Computed values

Crystal & Symmetry & Case & Theory & Electron work function [eV] \\
\hline
Ge₂Te₃ & P-31m, No. 162 & 2D slab, 4-layer & r2SCAN+rVV10 & 5.09 \\